Computed values

r2SCAN shifted to the HSE06 gap predicts that K$_{3}$RbF$_{4}$ (Cmmm, #65) has an energy at which direct absorption first reaches 1 per micrometre of 8.08 eV, a calculated offset of the absorption onset above the band gap of 0.05 eV, an energy at which direct absorption first reaches 10 per micrometre of 8.88 eV, a direct absorption coefficient at 589 nm of 0.00 per μm and an ideal solar cell efficiency η (thickness L = 0.5 μm, direct absorption) of 0.0 %.
r2SCAN+rVV10 shifted to the HSE06 gap gives C$_{24}$H$_{20}$N$_{4}$ (I-42m, #121) an energy at which direct absorption first reaches 1 per micrometre of 3.96 eV, a calculated offset of the absorption onset above the band gap of 0.06 eV, an energy at which direct absorption first reaches 10 per micrometre of 4.45 eV, a direct absorption coefficient at 589 nm of 0.00 per μm and an ideal solar cell efficiency η (thickness L = 0.5 μm, direct absorption) of 0.0 %.
r2SCAN shifted to the HSE06 gap gives PuDyNa$_{2}$O$_{6}$ (R3, #146) (remark: 4f levels left out) an energy at which direct absorption first reaches 1 per micrometre of 3.33 eV, a calculated offset of the absorption onset above the band gap of 0.06 eV, an energy at which direct absorption first reaches 10 per micrometre of 3.40 eV, a direct absorption coefficient at 589 nm of 0.00 per μm and an ideal solar cell efficiency η (thickness L = 0.5 μm, direct absorption) of 2.0 %.
r2SCAN+rVV10 shifted to the HSE06 gap gives C$_{12}$H$_{11}$N$_{3}$O$_{5}$ (P2$_{1}$, #4) an energy at which direct absorption first reaches 1 per micrometre of 3.22 eV, a calculated offset of the absorption onset above the band gap of 0.13 eV, an energy at which direct absorption first reaches 10 per micrometre of 3.29 eV, a direct absorption coefficient at 589 nm of 0.00 per μm and an ideal solar cell efficiency η (thickness L = 0.5 μm, direct absorption) of 2.4 %.
r2SCAN shifted to the HSE06 gap predicts that Gd$_{2}$Ti$_{2}$O$_{7}$ (gadolinium titanate) (C2/m, #12) has an energy at which direct absorption first reaches 1 per micrometre of 5.76 eV, a calculated offset of the absorption onset above the band gap of 0.13 eV, an energy at which direct absorption first reaches 10 per micrometre of 5.82 eV, a direct absorption coefficient at 589 nm of 0.00 per μm and an ideal solar cell efficiency η (thickness L = 0.5 μm, direct absorption) of 0.0 %.
r2SCAN+U+rVV10 shifted to the HSE06 gap predicts that VK$_{2}$CsCl$_{6}$ (R3, #146) has an energy at which direct absorption first reaches 1 per micrometre of 3.25 eV, a calculated offset of the absorption onset above the band gap of 0.11 eV, an energy at which direct absorption first reaches 10 per micrometre of 4.50 eV, a direct absorption coefficient at 589 nm of 0.00 per μm and an ideal solar cell efficiency η (thickness L = 0.5 μm, direct absorption) of 0.4 %.
r2SCAN shifted to the HSE06 gap gives Cs3PuO4(OH)2·H2O (P21/c) an energy at which direct absorption first reaches 1 per micrometre of 4.18 eV, a calculated offset of the absorption onset above the band gap of 0.42 eV, an energy at which direct absorption first reaches 10 per micrometre of 4.26 eV, a direct absorption coefficient at 589 nm of 0.00 per μm and an ideal solar cell efficiency η (thickness L = 0.5 μm, direct absorption) of 0.0 %.
r2SCAN+rVV10 shifted to the HSE06 gap predicts that Pb$_{2}$O$_{2}$HI (C2/m, #12) has an energy at which direct absorption first reaches 1 per micrometre of 3.18 eV, a calculated offset of the absorption onset above the band gap of 0.31 eV, an energy at which direct absorption first reaches 10 per micrometre of 3.65 eV, a direct absorption coefficient at 589 nm of 0.00 per μm and an ideal solar cell efficiency η (thickness L = 0.5 μm, direct absorption) of 2.9 %.